formula; space group; case; theory; result
Ba2MgAl7; P-4m2; -; r²SCAN; "orbital-resolved DOS at EF for Ba 5d (eV⁻¹ per Ba atom) 0.27; orbital-resolved DOS at EF for Al 3p (eV⁻¹ per Al atom) 0.20"
CoIr5; Cmmm; 193Ir Mössbauer spectrum; r²SCAN; average Mössbauer isomer shift (IS) referenced to iridium metal 0.28 mm/s
Ra3CaAm2O9; P-3m1; -; r²SCAN; size of the spin moment per americium atom with spin-orbit interaction included 3.72 μ_B
Au6Sn2Ge; C2/m; -; r²SCAN; "average QTAIM charge of Au -0.35 e; average QTAIM charge of Sn 0.77 e; average QTAIM charge of Ge 0.55 e"